Computed values

Formula; Space group; Functional; Atomic volume [Å³ per atom]
BaCd3Se4; Pm-3m; MACE-MPA-0 (machine-learned potential); 27.8